Relaxed structures from a DFT study of HBr adsorbed on bare monoclinic WO3(001)

They can include metastable forms and reference structures, such as a clean host or a free molecule. Learned potentials proposed many of the starting structures, and made any amorphous part.

A slab (BrHO96W32), relaxed in r2SCAN+rVV10 with the first 64 atoms held:
130
Lattice="10.4162 0 0 -0.0416 10.4161 0 0 0 33" pbc="T T F"
O 4.424 1.112 5
O 9.318 1.441 5.007
O 9.612 6.32 5
O 4.089 6.649 5.007
W 4.149 1.048 6.661
W 9.277 1.123 6.662
O 8.126 4.812 6.746
O 2.88 4.854 6.699
W 4.048 6.331 6.662
W 9.336 6.256 6.661
O 2.897 10.02 6.746
O 8.067 10.062 6.699
O 2.665 2.281 6.782
O 5.561 5.127 6.781
O 7.852 7.489 6.782
O 0.332 10.335 6.781
O 7.856 2.3 7.171
O 0.109 2.528 7.24
O 5.28 2.561 7.194
O 0.368 5.108 7.168
O 2.628 7.508 7.171
O 5.297 7.737 7.24
O 0.051 7.769 7.194
O 5.555 10.316 7.168
W 1.564 3.659 7.407
W 6.673 3.763 7.408
W 6.751 8.867 7.407
W 1.444 8.971 7.408
O 9.296 0.739 8.964
O 3.805 1.02 8.976
O 4.067 5.947 8.964
O 8.992 6.228 8.976
O 1.916 3.687 9.095
O 6.723 4.072 9.104
O 7.103 8.895 9.095
O 1.494 9.28 9.104
W 4.215 0.994 10.665
W 9.344 1.102 10.664
O 0.459 2.131 10.727
O 5.624 2.179 10.667
O 8.207 2.538 10.728
O 0.05 4.708 10.725
W 9.402 6.202 10.665
W 4.115 6.31 10.664
O 5.646 7.339 10.727
O 0.395 7.387 10.667
O 2.978 7.746 10.728
O 5.237 9.916 10.725
O 3.039 2.491 11.233
O 5.211 4.751 11.222
O 2.626 5.152 11.223
O 8.226 7.699 11.233
O -0.018 9.959 11.222
O 7.813 10.36 11.223
W 1.601 3.622 11.293
W 6.707 3.693 11.293
O 7.883 5.107 11.284
W 6.788 8.83 11.293
W 1.478 8.902 11.293
O 2.654 10.315 11.284
O 4.554 1.029 12.857
O 9.432 1.367 12.868
O 9.741 6.237 12.857
O 4.203 6.575 12.868
O 6.739 3.25 12.976
O 1.203 3.587 12.987
O 1.51 8.462 12.978
O 6.393 8.791 12.988
W 9.465 0.917 14.549
W 4.156 0.985 14.55
W 4.24 6.124 14.548
O 8.255 9.923 14.55
O 2.722 2.127 14.611
O 3.07 4.715 14.55
O 8.327 4.669 14.614
O 5.749 5.085 14.614
W 9.349 6.188 14.559
O 7.921 7.337 14.64
O 3.096 9.877 14.606
O 0.516 10.292 14.623
O 7.968 2.082 15.11
O 5.293 2.493 15.122
O 0.499 5.125 15.108
O 2.743 7.292 15.116
O 0.076 7.701 15.131
O 5.677 10.337 15.097
O 0.132 2.442 15.183
W 6.822 3.509 15.175
W 1.544 3.613 15.176
O 5.322 7.649 15.179
W 1.598 8.719 15.176
W 6.727 8.828 15.176
O 9.445 0.539 16.725
O 3.851 0.91 16.741
O 4.234 5.742 16.727
O 9.079 6.106 16.772
O 1.97 3.591 16.862
O 6.876 3.878 16.872
O 7.112 8.841 16.869
O 1.671 9.102 16.88
W 9.508 0.844 18.422
W 4.211 0.968 18.428
W 4.287 6.043 18.425
W 9.414 6.174 18.473
O 0.459 7.305 18.526
O 0.496 2.03 18.645
O 5.67 2.074 18.57
O 0.17 4.681 18.642
O 3.106 7.539 18.641
O 8.34 2.326 18.657
O 5.662 7.254 18.661
O 5.328 9.917 18.716
O 5.372 4.671 19.045
O 8.275 7.582 18.958
O 0.148 9.879 19.025
O 3.117 2.339 19.052
O 2.813 5.028 19.096
O 8.04 4.978 19.113
W 1.697 8.708 19.111
O 7.998 10.245 19.104
W 6.922 3.494 19.16
W 1.611 3.566 19.164
W 6.805 8.78 19.176
O 2.825 10.19 19.159
O 6.872 3.172 20.817
O 1.343 3.491 20.827
O 1.581 8.325 20.781
O 6.578 8.675 20.844
H 0.499 7.269 21.291
Br 9.832 6.264 21.431

A slab (BrHO96W32), relaxed in r2SCAN+rVV10 with the first 64 atoms held:
130
Lattice="10.4162 0 0 -0.0416 10.4161 0 0 0 33" pbc="T T F"
O 4.424 1.112 5
O 9.318 1.441 5.007
O 9.612 6.32 5
O 4.089 6.649 5.007
W 4.149 1.048 6.661
W 9.277 1.123 6.662
O 8.126 4.812 6.746
O 2.88 4.854 6.699
W 4.048 6.331 6.662
W 9.336 6.256 6.661
O 2.897 10.02 6.746
O 8.067 10.062 6.699
O 2.665 2.281 6.782
O 5.561 5.127 6.781
O 7.852 7.489 6.782
O 0.332 10.335 6.781
O 7.856 2.3 7.171
O 0.109 2.528 7.24
O 5.28 2.561 7.194
O 0.368 5.108 7.168
O 2.628 7.508 7.171
O 5.297 7.737 7.24
O 0.051 7.769 7.194
O 5.555 10.316 7.168
W 1.564 3.659 7.407
W 6.673 3.763 7.408
W 6.751 8.867 7.407
W 1.444 8.971 7.408
O 9.296 0.739 8.964
O 3.805 1.02 8.976
O 4.067 5.947 8.964
O 8.992 6.228 8.976
O 1.916 3.687 9.095
O 6.723 4.072 9.104
O 7.103 8.895 9.095
O 1.494 9.28 9.104
W 4.215 0.994 10.665
W 9.344 1.102 10.664
O 0.459 2.131 10.727
O 5.624 2.179 10.667
O 8.207 2.538 10.728
O 0.05 4.708 10.725
W 9.402 6.202 10.665
W 4.115 6.31 10.664
O 5.646 7.339 10.727
O 0.395 7.387 10.667
O 2.978 7.746 10.728
O 5.237 9.916 10.725
O 3.039 2.491 11.233
O 5.211 4.751 11.222
O 2.626 5.152 11.223
O 8.226 7.699 11.233
O -0.018 9.959 11.222
O 7.813 10.36 11.223
W 1.601 3.622 11.293
W 6.707 3.693 11.293
O 7.883 5.107 11.284
W 6.788 8.83 11.293
W 1.478 8.902 11.293
O 2.654 10.315 11.284
O 4.554 1.029 12.857
O 9.432 1.367 12.868
O 9.741 6.237 12.857
O 4.203 6.575 12.868
O 6.732 3.258 12.976
O 1.206 3.593 12.993
O 1.495 8.469 12.977
O 6.38 8.802 12.986
W 4.143 0.984 14.548
O 3.07 4.704 14.536
W 4.219 6.135 14.549
W 9.325 6.207 14.548
W 9.441 0.929 14.569
O 2.713 2.124 14.611
O 8.319 4.679 14.619
O 5.736 5.095 14.621
O 7.894 7.341 14.576
O 3.086 9.873 14.595
O 8.246 9.931 14.553
O 0.5 10.305 14.671
O 7.957 2.104 15.101
O 5.283 2.493 15.114
O 0.496 5.134 15.11
O 2.717 7.28 15.071
O 0.053 7.707 15.123
O 5.671 10.334 15.12
O 0.135 2.466 15.177
W 6.797 3.527 15.175
W 1.533 3.631 15.152
O 5.303 7.654 15.18
W 1.583 8.724 15.174
W 6.715 8.825 15.165
O 3.84 0.906 16.724
O 4.167 5.769 16.728
O 9.014 6.166 16.72
O 9.393 0.648 16.77
O 7.16 8.768 16.841
O 1.977 3.621 16.863
O 6.826 3.904 16.871
O 1.708 9.042 16.875
W 4.229 0.862 18.405
W 4.272 6.083 18.425
W 9.399 6.109 18.404
W 9.482 0.89 18.509
O 0.523 2.081 18.495
O 0.131 4.672 18.528
O 5.62 2.061 18.639
O 8.279 2.391 18.599
O 0.435 7.25 18.631
O 5.691 7.235 18.573
O 5.325 9.855 18.561
O 3.112 7.537 18.765
O 0.149 9.857 18.893
O 3.105 2.358 19.009
W 1.68 3.518 18.977
O 7.931 10.232 18.993
O 5.315 4.696 19.071
O 2.75 5.029 19.07
O 8.022 5.016 19.118
O 8.322 7.555 19.083
W 6.861 8.723 19.136
W 6.875 3.495 19.157
W 1.634 8.702 19.177
O 2.812 10.211 19.152
O 1.208 3.411 20.71
O 6.865 3.197 20.814
O 1.529 8.466 20.842
O 6.5 8.713 20.785
H 0.519 2.708 21.052
Br 9.628 1.264 21.203

A slab (BrHO96W32), relaxed in r2SCAN+rVV10 with the first 64 atoms held:
130
Lattice="10.4162 0 0 -0.0416 10.4161 0 0 0 33" pbc="T T F"
O 4.424 1.112 5
O 9.318 1.441 5.007
O 9.612 6.32 5
O 4.089 6.649 5.007
W 4.149 1.048 6.661
W 9.277 1.123 6.662
O 8.126 4.812 6.746
O 2.88 4.854 6.699
W 4.048 6.331 6.662
W 9.336 6.256 6.661
O 2.897 10.02 6.746
O 8.067 10.062 6.699
O 2.665 2.281 6.782
O 5.561 5.127 6.781
O 7.852 7.489 6.782
O 0.332 10.335 6.781
O 7.856 2.3 7.171
O 0.109 2.528 7.24
O 5.28 2.561 7.194
O 0.368 5.108 7.168
O 2.628 7.508 7.171
O 5.297 7.737 7.24
O 0.051 7.769 7.194
O 5.555 10.316 7.168
W 1.564 3.659 7.407
W 6.673 3.763 7.408
W 6.751 8.867 7.407
W 1.444 8.971 7.408
O 9.296 0.739 8.964
O 3.805 1.02 8.976
O 4.067 5.947 8.964
O 8.992 6.228 8.976
O 1.916 3.687 9.095
O 6.723 4.072 9.104
O 7.103 8.895 9.095
O 1.494 9.28 9.104
W 4.215 0.994 10.665
W 9.344 1.102 10.664
O 0.459 2.131 10.727
O 5.624 2.179 10.667
O 8.207 2.538 10.728
O 0.05 4.708 10.725
W 9.402 6.202 10.665
W 4.115 6.31 10.664
O 5.646 7.339 10.727
O 0.395 7.387 10.667
O 2.978 7.746 10.728
O 5.237 9.916 10.725
O 3.039 2.491 11.233
O 5.211 4.751 11.222
O 2.626 5.152 11.223
O 8.226 7.699 11.233
O -0.018 9.959 11.222
O 7.813 10.36 11.223
W 1.601 3.622 11.293
W 6.707 3.693 11.293
O 7.883 5.107 11.284
W 6.788 8.83 11.293
W 1.478 8.902 11.293
O 2.654 10.315 11.284
O 4.554 1.029 12.857
O 9.432 1.367 12.868
O 9.741 6.237 12.857
O 4.203 6.575 12.868
O 6.738 3.252 12.976
O 1.205 3.598 12.988
O 1.513 8.462 12.978
O 6.392 8.803 12.987
W 9.47 0.924 14.549
W 9.334 6.199 14.55
W 4.151 0.996 14.55
O 2.721 2.138 14.604
O 3.068 4.73 14.583
O 8.323 4.67 14.606
O 5.746 5.089 14.624
W 4.246 6.137 14.558
O 7.908 7.342 14.612
O 3.094 9.886 14.618
O 8.258 9.926 14.558
O 0.517 10.296 14.61
O 7.965 2.078 15.114
O 5.293 2.501 15.123
O 0.483 5.131 15.121
O 2.742 7.303 15.125
O 0.067 7.704 15.118
O 5.677 10.346 15.112
O 0.124 2.449 15.164
W 6.826 3.51 15.178
W 1.536 3.627 15.174
O 5.321 7.664 15.172
W 1.591 8.722 15.173
W 6.729 8.844 15.179
O 9.477 0.544 16.736
O 3.848 0.939 16.741
O 9.014 6.14 16.737
O 4.266 5.797 16.763
O 1.928 3.567 16.864
O 6.9 3.881 16.875
O 7.137 8.828 16.869
O 1.628 9.108 16.876
W 9.513 0.838 18.437
W 4.2 0.989 18.43
W 9.376 6.184 18.423
W 4.296 6.062 18.477
O 5.676 2.081 18.576
O 0.431 7.284 18.567
O 5.691 7.281 18.648
O 3.091 7.576 18.574
O 0.493 2.032 18.691
O 8.35 2.332 18.668
O 0.123 4.701 18.675
O 5.33 9.933 18.715
O 5.387 4.666 19.02
O 2.772 5.025 18.976
O 8.297 7.568 19.05
O 3.114 2.361 19.058
W 1.7 8.705 19.107
O 0.144 9.876 19.07
O 2.812 10.208 19.12
O 8.001 10.247 19.088
W 6.929 3.493 19.165
W 1.593 3.582 19.161
O 8.051 4.996 19.155
W 6.788 8.79 19.182
O 6.857 3.172 20.82
O 1.377 3.568 20.835
O 1.732 8.306 20.776
O 6.558 8.726 20.85
H 2.938 7.329 21.3
Br 4.123 6.457 21.448

A slab (BrHO96W32), relaxed in r2SCAN+rVV10 with the first 64 atoms held:
130
Lattice="10.4162 0 0 -0.0416 10.4161 0 0 0 33" pbc="T T F"
O 4.424 1.112 5
O 9.318 1.441 5.007
O 9.612 6.32 5
O 4.089 6.649 5.007
W 4.149 1.048 6.661
W 9.277 1.123 6.662
O 8.126 4.812 6.746
O 2.88 4.854 6.699
W 4.048 6.331 6.662
W 9.336 6.256 6.661
O 2.897 10.02 6.746
O 8.067 10.062 6.699
O 2.665 2.281 6.782
O 5.561 5.127 6.781
O 7.852 7.489 6.782
O 0.332 10.335 6.781
O 7.856 2.3 7.171
O 0.109 2.528 7.24
O 5.28 2.561 7.194
O 0.368 5.108 7.168
O 2.628 7.508 7.171
O 5.297 7.737 7.24
O 0.051 7.769 7.194
O 5.555 10.316 7.168
W 1.564 3.659 7.407
W 6.673 3.763 7.408
W 6.751 8.867 7.407
W 1.444 8.971 7.408
O 9.296 0.739 8.964
O 3.805 1.02 8.976
O 4.067 5.947 8.964
O 8.992 6.228 8.976
O 1.916 3.687 9.095
O 6.723 4.072 9.104
O 7.103 8.895 9.095
O 1.494 9.28 9.104
W 4.215 0.994 10.665
W 9.344 1.102 10.664
O 0.459 2.131 10.727
O 5.624 2.179 10.667
O 8.207 2.538 10.728
O 0.05 4.708 10.725
W 9.402 6.202 10.665
W 4.115 6.31 10.664
O 5.646 7.339 10.727
O 0.395 7.387 10.667
O 2.978 7.746 10.728
O 5.237 9.916 10.725
O 3.039 2.491 11.233
O 5.211 4.751 11.222
O 2.626 5.152 11.223
O 8.226 7.699 11.233
O -0.018 9.959 11.222
O 7.813 10.36 11.223
W 1.601 3.622 11.293
W 6.707 3.693 11.293
O 7.883 5.107 11.284
W 6.788 8.83 11.293
W 1.478 8.902 11.293
O 2.654 10.315 11.284
O 4.554 1.029 12.857
O 9.432 1.367 12.868
O 9.741 6.237 12.857
O 4.203 6.575 12.868
O 6.736 3.255 12.977
O 1.206 3.591 12.989
O 1.505 8.463 12.977
O 6.393 8.8 12.989
W 4.234 6.133 14.55
W 9.463 0.928 14.556
W 4.151 0.987 14.55
O 2.724 2.132 14.618
O 3.07 4.716 14.556
O 8.322 4.676 14.612
O 5.743 5.088 14.623
W 9.34 6.197 14.551
O 7.911 7.343 14.616
O 3.093 9.879 14.607
O 8.253 9.932 14.569
O 0.512 10.297 14.637
O 7.968 2.093 15.111
O 5.294 2.493 15.126
O 0.49 5.132 15.111
O 2.736 7.288 15.102
O 0.065 7.703 15.127
O 5.675 10.337 15.115
O 0.135 2.451 15.18
W 6.816 3.517 15.179
W 1.543 3.627 15.179
O 5.316 7.655 15.174
W 1.592 8.721 15.178
W 6.726 8.831 15.18
O 3.839 0.915 16.742
O 4.224 5.767 16.741
O 9.03 6.129 16.744
O 9.445 0.583 16.75
O 1.958 3.618 16.869
O 6.872 3.893 16.877
O 7.122 8.796 16.873
O 1.676 9.074 16.878
W 4.193 0.96 18.43
W 4.28 6.057 18.442
W 9.381 6.168 18.433
W 9.519 0.868 18.456
O 0.514 2.053 18.606
O 5.659 2.07 18.583
O 8.323 2.344 18.636
O 0.436 7.267 18.6
O 0.147 4.699 18.685
O 5.672 7.251 18.688
O 3.102 7.526 18.695
O 5.327 9.907 18.694
O 3.109 2.347 19.048
O 0.151 9.864 18.985
O 7.983 10.228 19.047
O 5.37 4.679 19.054
O 2.812 5.024 19.114
O 8.292 7.554 19.05
W 6.909 3.49 19.159
W 1.612 3.574 19.166
O 8.054 4.984 19.155
W 1.675 8.701 19.171
W 6.799 8.786 19.174
O 2.824 10.19 19.153
O 6.856 3.149 20.812
O 1.325 3.463 20.829
O 1.595 8.405 20.831
O 6.585 8.759 20.853
Br 9.606 1.242 21.538
H 8.523 0.327 21.692
